- BaCuO4 (barium copper oxide) (P-1): r2SCAN (remark: doubtful) electron effective mass 2.34 electron masses